First-principles data

derived from G0W0@HSE06 predicts that monoclinic Pd2P2O7 (palladium pyrophosphate) in C2/c has a widening of HSE06's gap by G0W0 of 1.42 eV.

DFT-r2SCAN gives orthorhombic V4AlSn intermetallic in Cmmm an energy of formation of -0.20 eV per atom.